crystal, space group, system, theory, remark, result
hexagonal gallium nitride, -, "N-site F next to interstitial H (F(N)–H(i)), charge +1", r2SCAN, such values missed their lab check, "N 1s XPS binding energy shift from the pristine host (initial-state approximation, one atom 3.4 Å away from the defect center) 0.39 eV; initial-state N 1s BE shift vs. pristine bulk (one atom at 3.5 Å from the defect center, lower-valued of 2 distinct environments there) 0.32 eV; initial-state chemical shift of the nitrogen 1s binding energy, referenced to the perfect lattice, for the atom with the higher value of 2 distinct kinds lying 3.5 Å from the centre of the defect 0.49 eV"
β-silicon nitride, -, "Si-site Rh (RhSi), charge +1", r2SCAN, such values missed their lab check, "N 1s XPS binding energy shift from the pristine host (initial-state approximation, one atom 1.8 Å away from the defect center) 2.31 eV; initial-state N 1s core-level binding energy shift relative to the pristine crystal, averaged over 2 atoms at 1.9 Å from the defect center (lower value of 2 inequivalent site types at that distance) 1.17 eV; initial-state chemical shift of the nitrogen 1s binding energy, referenced to the perfect lattice, for the atom with the higher value of 2 distinct kinds lying 1.9 Å from the centre of the defect 1.44 eV; N 1s XPS binding energy shift from the pristine host (initial-state approximation, one atom 2.7 Å away from the defect center) 1.31 eV; initial-state N 1s core-level binding-energy shift relative to the perfect crystal, averaged over 2 atoms 3.3 Å from the defect center 0.62 eV; initial-state N 1s core-level binding-energy shift relative to the perfect crystal, averaged over 2 atoms 4.0 Å from the defect center 0.65 eV"
wurtzite aluminum nitride, P6_3mc, "N-site O next to a N vacancy defect (ON–VN), charge 0", r2SCAN, such values missed their lab check, "N 1s XPS binding energy shift from the pristine host (initial-state approximation, one atom 2.6 Å away from the defect center) 0.19 eV; N 1s XPS binding energy shift from the pristine host (initial-state approximation, one atom 3.5 Å away from the defect center) 0.15 eV; N 1s XPS binding energy shift from the pristine host (initial-state approximation, one atom 3.7 Å away from the defect center) 0.14 eV; N 1s XPS binding energy shift from the pristine host (initial-state approximation, one atom 3.8 Å away from the defect center) 0.11 eV; initial-state N 1s core-level binding-energy shift relative to the perfect crystal, averaged over 2 atoms 4.0 Å from the defect center 0.06 eV; initial-state N 1s core-level binding-energy shift relative to the perfect crystal, averaged over 2 atoms 4.3 Å from the defect center 0.04 eV"
zinc-blende boron nitride, -, "B-site C next to a B vacancy defect (CB–VB), charge -2", r2SCAN, such values missed their lab check, "N 1s XPS binding energy shift from the pristine host (initial-state approximation, one atom 0.9 Å away from the defect center) -2.27 eV; initial-state N 1s core-level binding-energy shift relative to the perfect crystal, averaged over 2 atoms 2.0 Å from the defect center -0.03 eV; initial-state N 1s core-level binding-energy shift relative to the perfect crystal, averaged over 2 atoms 2.1 Å from the defect center -3.87 eV; N 1s XPS binding energy shift from the pristine host (initial-state approximation, one atom 2.7 Å away from the defect center) -0.04 eV; N 1s XPS binding energy shift from the pristine host (initial-state approximation, one atom 2.8 Å away from the defect center) -3.92 eV"